{"formula": "free-standing ZrO₂ slab (parent phase: non-polar orthorhombic Pbcn, orientation: (100), cation layers: 2)", "case": "5.0 x 5.6 x 5.2 Å reference cell for hkl, uncovered surfaces", "xc": "HSE06 on r2SCAN+rVV10 geometries", "remark": "not checked against measurements; the Pbcn crystal isn't quite a minimum; the film left that phase as it relaxed, and what it became depends on the search", "surface excess energy per unit area relative to the parent crystal, averaged over both sides [J/m²]": 1.096, "energy with respect to the bulk monoclinic (P21/c) phase [meV per cation]": 1107.5, "abs. face-to-face vacuum-level offset [eV]": 0.00}
{"formula": "gas-phase dissociative ionization e⁻ + CoCp(OH2) → CoCp⁺ + H2O + 2 e⁻", "xc": "r2SCAN-D4//ωB97X-D3(BJ)", "remark": "not checked against measurements", "thermodynamic threshold energy at 0 K [eV]": 7.68}
{"formula": "oxidation of the Si-Si linkage in SiH₂(OH)-SiH₂F (a molecular model of silicon) in aqueous media with H₂O₂ as the oxidant", "case": "3 additional explicit water molecules, 1 M etchant, stepwise oxidation, alternative to the lowest pathway found", "xc": "DLPNO-CCSD(T)/CBS//B3LYP-D4 plus ωB97M-V/SMD solvation", "remark": "this method missed its lab check", "Gibbs energy of activation at 25 °C taken as the largest increase from the reactants or any preceding minimum [kJ mol⁻¹]": 98.0}
{"formula": "Zr on Mo's site beside a vacancy of Se in free-standing monolayer 2H-MoSe2", "xc": "r2SCAN+rVV10", "remark": "not checked against measurements", "formation energy when neutral (from hcp Zr, bcc Mo and solid Se) [eV]": 1.81}
{"formula": "diffusion of the Si vacancy along the coincidence interface of Pnma NiSi(010) with Ta-terminated WC-type TaN(0001)", "case": "5:19 surface unit cells, twist angle 7.4°, in-plane strain in TaN of 3.5% and -3%", "xc": "RPBE", "remark": "the same calculation in r2SCAN missed its lab check; an idealized interface", "[100] migration barrier [eV]": 1.20, "[00-1] migration barrier [eV]": 1.20, "lowest-direction migration energy relative to bulk [eV]": 0.31, "migration barrier in the easiest direction minus the bulk's, plus the segregation energy [eV]": -0.45}
{"formula": "pseudomorphic Co on Al(111)", "case": "1 monolayer", "xc": "r2SCAN+rVV10", "work function [eV]": 4.52, "minimum interatomic distance between the first monolayer and substrate Al [angstrom]": 2.42, "surface-layer spin moment per atom, magnitude, from Hirshfeld analysis [μB]": 1.56, "top-layer d-band center, ε_d − E_F [eV]": -1.20}
{"formula": "orthorhombic Ru2 Si1", "sg": "Pnma, no. 62", "case": "migration of a lattice Si atom into a neighboring V_Si site, 3.47 Å hop along (-0.5, 0, -0.3) in fractional coordinates", "xc": "PBEsol + a wind-force scattering model", "remark": "the same calculation in r2SCAN missed its lab check; its sign is often wrong in transition metals", "electron-wind parameter K = ρZ_wind for I ∥ jump vector, counted negative when the wind drives the atom along the electron flow [μΩ cm]": 138}
{"formula": "CHCC on N-terminated ε-TaN(10-11)", "xc": "r2SCAN+rVV10//rev-vdW-DF2", "remark": "the same calculation in rev-vdW-DF2 missed its lab check", "reaction energy of formation from gaseous CH₄ and gaseous H₂ [eV]": 3.73}
{"formula": "underdense amorphous InGaZnO₄ of density 4.75 g/cm³", "case": "O atom (neighbours Zn at 1.86 Å (which has 3 O), Zn at 1.93 Å (4 O), In at 2.05 Å (5 O)), quenched, defect-free, sample ID 1, 1 eV broadening applied, energy calibrant: measured ZnO peak", "xc": "r2SCAN with a full core hole", "remark": "not checked against measurements; a learned potential made the glass", "O K-edge XAS peak cross-section (1st of 3 peaks) [Mb]": 1.16, "X-ray absorption cross-section σ at the 2nd of 3 O K-edge peaks [Mb]": 0.74, "O K-edge absorption cross section at the 3rd of 3 peaks [Mb]": 0.46}
{"formula": "beta-Si3N4", "sg": "P63/m", "case": "Al on Si's site next to a vacancy of N, charge 0, on the N site with 3 Si at 1.73 Å, atom: Si with 3 N at 1.73 to 1.75 Å, 1.7 Å from the defect", "xc": "PBEsol ΔSCF on r2SCAN geometries", "remark": "such values missed their lab check; the frozen core may make Si's shifts 10 to 20% too large", "Si 2p core-level shift relative to the perfect crystal [eV]": -0.03}
{"formula": "clean molybdenum (110) surface", "case": "MoO2Cl2 adsorbed on a full inhibitor layer of trimethoxy(phenyl)silane (bound by SiPh(OMe)3 → SiC9H13O3* + ½ H2; 1.3 per nm²), simulation cell cross-section 1.54 nm²", "xc": "r2SCAN+rVV10", "remark": "not checked against measurements", "non-dissociative adsorption energy (negative if bound) [eV]": -4.85}
{"formula": "hydroxylated α-cristobalite SiO₂(101) with 4.9 single silanols per nm²", "case": "reaction O-InMe2* + NH3 → O-InMe(NH2)* + CH4 (co-reactant's ligand exchange; following O-H* + InMe3 → O-InMe2* + CH4; the grafted In is bonded to one O and one OH of the surface), periodic surface cell, 1.63 nm²", "xc": "transition-state theory on ωB97M-V//r2SCAN+rVV10 with a CCSD(T) cluster correction", "remark": "r2SCAN+rVV10 missed its lab check on barriers", "log10 of the rate in s⁻¹ per unoccupied site for gas-phase reactant at 1 Torr crossing the barrier at 200 °C": -2.8, "log10 of the rate in s⁻¹ per unoccupied site for gas-phase reactant at 1 Torr crossing the barrier at 300 °C": -1.9, "log10 of the rate in s⁻¹ per unoccupied site for gas-phase reactant at 1 Torr crossing the barrier at 400 °C": -1.3, "lg(k/s⁻¹), adsorbed state → TS, at 100 °C": -4.7, "lg(k/s⁻¹), adsorbed state → TS, at 200 °C": -1.2, "lg(k/s⁻¹), adsorbed state → TS, at 300 °C": 1.0}